Within r2SCAN, ScMn₆Ga₆ (Amm2, no. 38) is found to have a magnetization M of 0.0 μB/atom.